strontium silver phosphide (SrAgP) [P63/mmc, no. 194] by DFT-r2SCAN → ρ 5.38 g/cm^3, decomposition energy (negative if stable) -56 meV per atom, cohesive energy of the solid 3.57 eV/atom
P2SSe2 [C2, no. 5] by r²SCAN+rVV10 → theoretical bandgap energy 1.69 eV
Ca-Pd-Au compound CaPd2Au [P4/mmm, no. 123] by DFT-r2SCAN → magnetization M 0.00 Bohr magnetons per atom
rubidium iridium phosphide (RbIr4P3) [P4/mmm, no. 123] by DFT-r2SCAN → spin polarization of the current (negative for minority spin) 0.0 %
ZrNiAl-type LaPdSn by DFT-PBEsol → ρph(300 K) along the most conductive axis 30.27 micro-ohm cm, ratio of the resistivity along the least conductive direction to that along the most conductive 2.06, electron-phonon resistivity at 77 K in the Ziman approximation 9.39 micro-ohm cm, temperature coefficient of the phonon-limited resistivity at 300 K 0.34 % per K, Drude relaxation time at 300 K 25.1 fs, Drude plasma frequency ωp from PBEsol 2.06 eV
Cl4O2WZn [Cm, no. 8] by r²SCAN+D4 → conduction-band density of states effective mass 7.32 mₑ, minimum interband spacing to the next-higher band over near-edge electron states 0.03 eV, minimum directional electron effective mass 0.91 mₑ, CB to CB+1 separation ΔE at the CBM k-point 0.14 eV, m*_DOS,h 3.79 mₑ, minimum energy spacing between the highest and second-highest valence bands near the band edge 0.02 eV
lanthanum bismuth sulfide (LaBi3S6) [Pmn21, no. 31] by DFT-r2SCAN → ε∞ 10.54
ordered Ga0.5Al0.5Te [I4cm, no. 108] by r²SCAN+D4 → ρ 4.97 g/cm^3, decomposition energy (negative if stable) 101 meV per atom
Li-Zn-Ga compound Li4Zn3Ga [P-4m2, no. 115] by DFT-r2SCAN → average volume per atom 14.2 Å^3/atom
Br5Cd3I [Cm, no. 8] by HSE06+D3 → magnetization M 0.00 Bohr magnetons per atom
AgAsCl6Rb2 [Fm-3m, no. 225] by DFT-HSE06 → theoretical Eg^dir 3.27 eV, ρ 3.35 g/cm^3, decomposition energy (negative if stable) 18 meV per atom
In3AsTe2Br2 [P3m1] by r²SCAN+rVV10 → E_form -0.58 eV/atom
vanadium oxide (V2O5) [Cc, no. 9] by DFT-r2SCAN → maximum thickness-extensional electromechanical coupling k_t² 14.9 %, maximum longitudinal piezoelectric coefficient d33 33.9 pC/N, highest longitudinal piezoelectric stress constant 0.82 C/m², maximum effective transverse piezoelectric coefficient e31,f 0.63 C/m², maximum longitudinal piezoelectric voltage coefficient 201.5 mV m/N, maximum energy harvesting figure of merit e31,f²/ε 2.4 GPa
Ga2BAs2O8(AsO4) [I-4] by DFT-HSE06 → theoretical bandgap energy 5.85 eV
PbSSeSr [R3m, no. 160] by at 0 K, r²SCAN+rVV10 → maximum clamped Pockels coefficient r^S 1.08 pm/V, maximum clamped electro-optic figure of merit n³r 20.6 pm/V, maximum clamped n³r/ε (ε along the applied field) 1.01 pm/V
antiperovskite AlLa3N by phonons alone in r²SCAN, at 300 K → electron mean free path at 300 K 6.0 nm